HISS run on WTi₂O₆, (10-10) film, about 13 Å thick, orientation given in the ordered crystal's axes, with vanadium in place of the outermost titanium finished: highest spin moment of any atom = 1.692 Bohr magnetons
HSE12 run on NaNiO2 (Pmmn), (100) surface, 4.2 Å film finished: highest spin moment of any atom = 1.664 Bohr magnetons
HISS run on NpSbSe (P4/nmm, No. 129) finished: highest spin moment of any atom = 3.724 Bohr magnetons
LDA run on Cs₂Te₃ (Immm, No. 71), point defect V_Te⁰ (4-fold site), 35-atom supercell finished: highest spin moment of any atom = 0.000 Bohr magnetons
r²SCAN run on NaLi₂MoF₆ (R3̄, No. 148) finished: highest spin moment of any atom = 1.992 Bohr magnetons
HSE06 run on (001) Mo₂VO₆ surface (P4₂/mnm, No. 136), 8.3 Å slab (remark: doubtful: the cell's symmetry or starting geometry may have kept it from a lower structure) finished: highest spin moment of any atom = 1.716 Bohr magnetons
HSE06 run on (100) LiSr₂RuO₆ surface (I4/m, No. 87), 5.4 Å slab finished: highest spin moment of any atom = 1.012 Bohr magnetons
r²SCAN run on beta-Ni₂P₂O₇ (remark: not the ground state) finished: highest spin moment of any atom = 1.734 Bohr magnetons